Simulation summary

| Formula | Space group | System | Theory | Remark | Result |
|---|---|---|---|---|---|
| Y2SbO2 | I4/mmm | - | HSE06 hybrid DFT | - | calculated band gap 0.0 eV |
| ZrTeS4 | P2/m | - | MVS | - | hole effective mass m_h* harmonically averaged over directions 0.229 m0 |
| InAl7N8 | P3m1 | - | DFT (PBEsol) | without LO-TO splitting | highest-frequency Γ mode without LO–TO splitting 851 cm^-1 |
| Ag2Pb2S3 | C2/m | on the lattice of Na2Pb2S3 | evGW@r2SCAN | - | calculated band gap 1.6 eV |